First-principles data

C$_{18}$H$_{16}$S$_2$ (space group No. 14), at 1.5 GPa by TASK => m$_e$* 2.76 mₑ
K7Li5Sb4O16 (space group P2) by PBEsol => m$_e$* 0.45 mₑ
Cs1 Li1 Se1 (space group No. 63) by HSE06 => m$_e$* 0.34 mₑ
Ag1 Ga1 S4 Zn2 (space group No. 39) by r2SCAN-L => m$_e$* 0.18 mₑ
C$_{26}$H$_{18}$Se$_2$ (space group No. 2), at 2 GPa by rVV10 (remark: doubtful: the cell isn't fully relaxed) => m$_e$* 5.56 mₑ
Cs2 Ir1 Na1 O6 (space group No. 225) by r2SCAN => m$_e$* 1.09 mₑ
O8 Si2 Sn1 Zr1 (space group No. 82) by LDA => m$_e$* 0.49 mₑ
Ge1 Mg1 O3 (space group No. 99) by LDA => m$_e$* 0.25 mₑ
Hg1 Pb1 Se3 Zn1 (space group No. 156) by PBEsol => m$_e$* 0.12 mₑ
B2 S3 (space group No. 152) by PBEsol => m$_e$* 1.45 mₑ
Ag3 S4 Ti1 Tl1 (space group No. 215) by WC => m$_e$* 1.05 mₑ
Cd1 Mg1 Se2 (space group No. 115), on the lattice of MgCdS2 by PBEsol => m$_e$* 0.15 mₑ
Fe1 Ru1 Si1 Zr1 (space group No. 216) by optPBE-vdW (remark: doubtful: the gap is so narrow that the bands may be inverted) => m$_e$* 0.65 mₑ
Cu1 N2 P1 (space group No. 122), +1.6% biaxial strain in the (100) plane, other dimensions held by r2SCAN => m$_e$* 0.40 mₑ
Al1 Ga4 In1 P6 (space group No. 25), +3% uniaxial strain along [001], other dimensions held by r2SCAN (remark: doubtful) => m$_e$* 0.36 mₑ
LaSiO (space group R-3m) by mBJ => m$_e$* 0.29 mₑ
Al1 Cd2 In3 S8 (space group No. 166) by r2SCAN+rVV10 => m$_e$* 0.16 mₑ
Rb2LaSbTe3S (space group Pm) by PBEsol (remark: doubtful) => m$_e$* 0.23 mₑ
Au1 O6 Sb3 (space group No. 10), at 10 GPa by PBEsol => m$_e$* 1.32 mₑ
O3 Sb1 Sr1 (space group No. 12) by r2SCAN => m$_e$* 0.34 mₑ
trigonal Ge$_2$Bi$_2$Te$_5$ by r2SCAN => m$_e$* 0.11 mₑ
thortveitite-type Sc2Ge2O7 (space group C2/m) by r2SCAN (remark: doubtful) => m$_e$* 0.59 mₑ
C$_6$H$_{12}$N$_2$PdS$_4$ (space group No. 2), at 4.5 GPa by r2SCAN+D3(BJ) (remark: doubtful) => m$_e$* 2.44 mₑ
LaHfPO6 (space group P312), on the lattice of LaHfSbO6 by SCAN => m$_e$* 0.58 mₑ
C$_{10}$H$_4$F$_2$O$_2$Te (space group No. 62) by r2SCAN+rVV10 (remark: doubtful) => m$_e$* 2.35 mₑ
F4 Tl2 Zn1 (space group No. 139) by SG4 => m$_e$* 0.46 mₑ
Al4SnSiTe2 (space group I-4), on the lattice of Al4SnSiSe2 by r2SCAN => m$_e$* 0.30 mₑ
Mg1 S1 Se1 Zn1 (space group No. 160) by PBEsol => m$_e$* 0.16 mₑ
Al1 Ga2 N4 Y1 (space group No. 82) by r2SCAN-L => m$_e$* 0.26 mₑ
GeCl3F3Si (space group C2/m), at 1 GPa by r2SCAN+rVV10+SOC => m$_e$* 0.78 mₑ
C$_{10}$H$_{10}$I$_2$CdN$_6$O$_2$ (space group No. 2) by HSE06+D3(BJ) (remark: doubtful) => m$_e$* 4.12 mₑ
Cd1 Ga2 N2 O4 Zn3 (space group No. 1), -0.75% uniaxial strain along [100] by r2SCAN => m$_e$* 0.16 mₑ